Computed values

Crystal; System; Theory; Remark; Ga 2p BE shift vs. mean Ga BE of the defect-free film [eV]
amorphous InGaZnO4 (cooled at 270 K/ps); "Ga atom (neighbours O at 1.84, 1.86, 2.09 and 2.16 Å; H at 1.66 Å; nearest metal In at 3.03 Å; 1.66 Å from the defect) at an O vacancy holding one H (charge +1; as H on metal; the missing O was bonded to 2 In and 1 Ga; nearest metals Ga at 1.9 Å, In at 2.3 Å, In at 2.6 Å, Zn at 2.8 Å and In at 3.1 Å)"; r2SCAN ΔSCF; "not checked against measurements; a learned potential made the glass; without the cell's charged background, about 0.2 eV higher per unit of positive charge"; 0.55